Computed values

GGA-PBEsol predicts that Sc2O2S (space group Immm) has a compression modulus of 122 GPa.
r2SCAN meta-GGA gives Rh2PtAl (space group P4/mmm) a calculated density of 12.67 g/cm^3, a mean nearest-neighbour distance of 2.696 Å, a cell length a of 3.859 Å, a lattice parameter c of 3.765 Å and a mean distance d_avg of the 12 nearest atoms from the Al site of 2.707 Å.
SevenNet-l3i5 (machine-learned potential) predicts that AgCu2SbTe4 (space group I-42m) has a Hill-averaged shear modulus G_H of 10.90 GPa, a VRH-averaged elastic modulus E of 30.15 GPa, an elastic constant C11 of 50.46 GPa, an elastic constant C12 of 38.22 GPa, an elastic constant C13 of 38.99 GPa and an elastic constant C33 of 56.81 GPa.
MACE-MPA-0 (machine-learned potential) gives MgCd2HgTe4 (space group P-42m) an atomic volume of 36.4 Å³ per atom.
HSE12s predicts that Na3HgF6 (space group R3) (at 8 GPa) (remark: doubtful: the average over energy may be far from the value at the Fermi level itself, and can even change the other way) has a DOS near E_F (about ±0.2 eV) of 0.936 states/eV per atom.
HSE06 hybrid DFT gives HfAu4 (space group I4/m) a DOS near E_F (about ±0.2 eV) of 0.178 states/eV per atom.
GGA-PBEsol predicts that MgTa2C (space group R3m) (remark: without LO-TO splitting) has a highest phonon wavenumber at q = 0 (without LO–TO splitting) of 688 1/cm.
GGA-PBEsol gives Nb6PdGa (space group Pm-3) a DOS near E_F (about ±0.2 eV) of 1.498 states/eV per atom, a Hill-averaged shear modulus G_H of 68.78 GPa, a VRH-averaged elastic modulus E of 184.0 GPa, an elastic constant C11 of 322.0 GPa, an elastic constant C12 of 122.8 GPa and an elastic constant C44 of 53.46 GPa.
PET-OMAD-S (machine-learned potential) predicts that Zr4Nb3VW4 (space group P2/m) has a Hill-averaged shear modulus G_H of 43.47 GPa, a VRH-averaged elastic modulus E of 119.9 GPa, an ω_max(Γ) of the simulation cell of 303.2 1/cm, an enthalpy of mixing ΔH_mix from the Imma end members ZrNbW and ZrVW of 3.081 meV per atom, a ν_VRH of 0.380 and a polycrystalline longitudinal sound velocity of 4.565 km s⁻¹.
PBEsol+D3(BJ) predicts that AgAlTe2 (space group P-4m2) has a calculated direct band gap of 0.531 eV. When AgAlTe2 (chalcopyrite, I-42d) is measured, the band gap is 2.2 eV.
GGA-PBEsol predicts that YInO3 (space group Pna21) has a frequency of the lowest Γ-point optical mode (negative values denote imaginary frequencies) of 84.06 1/cm, an average high-frequency dielectric constant of 4.688 and an isotropically averaged refractive index n(λ → ∞) of 2.165.
rVV10 predicts that ZrW2S2Se4 (space group P-3m1) has a compression modulus of 43 GPa.
r2SCAN meta-GGA predicts that ordered Ge0.125Si0.875 (space group I-42m) (ε_biax = +2% in the (001) plane) has a cell length a of 5.574 Å, a lattice parameter c of 10.77 Å, a calculated density of 2.672 g/cm^3, a mean nearest-neighbour distance of 2.379 Å, a minimum distance from Ge to its nearest neighbors of 2.418 Å and a distance from germanium to the furthest atom in its first coordination sphere of 2.418 Å.
AM05 predicts that IrRhZnGa (space group F-43m) has an atomic volume of 13.3 Å³ per atom.
HSE06 hybrid DFT gives Sc2MnFeAu8 (space group I4/mmm) an atomic volume of 17.7 Å³ per atom.
GW (G₀W₀@HSE06) gives CaY2TiO6 (space group R3) a calculated direct band gap of 6.278 eV.